We ran transition-state theory on rev-vdW-DF2//r2SCAN+rVV10 on the reaction BuPO3H2 → O2P(OH)Bu* + H* (by O-H scission, on the surface's metal atoms; BuPO3H2 = butylphosphonic acid) on bare cubic TaN(100), distorted (surface cell area 1.54 nm², p = 10 Pa) (remark: this method missed its lab check on sticking probabilities; a structure isn't fully relaxed; its electronic state is in doubt; the adsorbed molecule has all but reacted; the ideal slab's distortion is peculiar to this cell; with estimated vibrations) and found that its log10 of the rate constant of the reaction from the adsorbed state in s⁻¹ (250 °C) is 6.3.

When O on N's site in BN [F-43m] (with the pure elements as reservoirs) is calculated with HSE06 hybrid DFT (remark: a lower state may be missing; not checked against measurements), the formation energy with Fermi level in mid gap is -0.06 eV, the most stable charge with Fermi level in mid gap is 1 e, the formation energy with Fermi level at valence band top (charge +1) is -2.95 eV and the formation energy with Fermi level at valence band top (charge -1) is 7.82 eV.